First-principles data

| Formula | Space group | Method | Result | measured |
|---|---|---|---|---|
| YMn6Sn6 | P6/mmm, #191 | r2SCAN meta-GGA | ρ<sub>calc</sub> 7.35 g/cm3; formation energy ΔE<sub>cp</sub> relative to the most competing phases 4 meV atom⁻¹; cohesive energy (E<sub>coh</sub>) 3.50 eV per atom; DOS(E<sub>F</sub>) 0.63 per eV per atom | - |
| Pt | Fm-3m | GGA-PBEsol | ρ<sub>calc</sub> 21.54 g/cm3; formation energy ΔE<sub>cp</sub> relative to the most competing phases 0 meV atom⁻¹; DOS(E<sub>F</sub>) 1.94 per eV per atom | density = 21.5 g/cm³ (native platinum) |
| tetragonal MgGa<sub>2</sub>GeN<sub>4</sub> | I-42m | r2SCAN meta-GGA | ρ<sub>calc</sub> 5.27 g/cm3; formation energy ΔE<sub>cp</sub> relative to the most competing phases 24 meV atom⁻¹; cohesive energy (E<sub>coh</sub>) 4.47 eV per atom | - |
| tetragonal MgAl<sub>10</sub>GeN<sub>12</sub> | P-42m | HSE06 hybrid DFT | ρ<sub>calc</sub> 3.49 g/cm3; formation energy ΔE<sub>cp</sub> relative to the most competing phases 40 meV atom⁻¹ | - |
| orthorhombic Y<sub>2</sub>GaP | Cmcm | r2SCAN meta-GGA | ρ<sub>calc</sub> 4.90 g/cm3; formation energy ΔE<sub>cp</sub> relative to the most competing phases 12 meV atom⁻¹; cohesive energy (E<sub>coh</sub>) 4.92 eV per atom; DOS(E<sub>F</sub>) 0.41 per eV per atom | - |
| Ca2Pd4In3 | Cmce | r2SCAN meta-GGA | ρ<sub>calc</sub> 7.59 g/cm3; formation energy ΔE<sub>cp</sub> relative to the most competing phases 12 meV atom⁻¹; cohesive energy (E<sub>coh</sub>) 3.80 eV per atom; DOS(E<sub>F</sub>) 0.40 per eV per atom | - |
| tetragonal Hf<sub>4</sub>ZrN<sub>4</sub> | I4/m | r2SCAN meta-GGA | ρ<sub>calc</sub> 12.26 g/cm3; formation energy ΔE<sub>cp</sub> relative to the most competing phases 42 meV atom⁻¹; cohesive energy (E<sub>coh</sub>) 7.36 eV per atom; DOS(E<sub>F</sub>) 0.41 per eV per atom | - |
| Ba4TiO6 | R-3c | r2SCAN meta-GGA | ρ<sub>calc</sub> 5.99 g/cm3; formation energy ΔE<sub>cp</sub> relative to the most competing phases 69 meV atom⁻¹; cohesive energy (E<sub>coh</sub>) 5.75 eV per atom | - |
| rhombohedral PbSb<sub>2</sub>Te<sub>4</sub> | R-3m | r²SCAN+rVV10 | ρ<sub>calc</sub> 6.87 g/cm3; formation energy ΔE<sub>cp</sub> relative to the most competing phases 7 meV atom⁻¹; cohesive energy (E<sub>coh</sub>) 2.90 eV per atom | - |
| SnTe3 | P4/mmm | r²SCAN+rVV10 | ρ<sub>calc</sub> 6.55 g/cm3; formation energy ΔE<sub>cp</sub> relative to the most competing phases 60 meV atom⁻¹; cohesive energy (E<sub>coh</sub>) 2.83 eV per atom; DOS(E<sub>F</sub>) 0.44 per eV per atom | - |
| CuInTe2 | I-42d | r²SCAN+rVV10 | ρ<sub>calc</sub> 6.04 g/cm3; formation energy ΔE<sub>cp</sub> relative to the most competing phases -27 meV atom⁻¹; cohesive energy (E<sub>coh</sub>) 3.28 eV per atom | density = 6.1 g/cm³ (chalcopyrite), cohesive energy = 2.78 eV per atom (mass spectrometry) |
| SrRh3As2 | C2/m | r2SCAN meta-GGA | ρ<sub>calc</sub> 8.63 g/cm3; formation energy ΔE<sub>cp</sub> relative to the most competing phases 3 meV atom⁻¹; cohesive energy (E<sub>coh</sub>) 4.74 eV per atom; DOS(E<sub>F</sub>) 0.43 per eV per atom | - |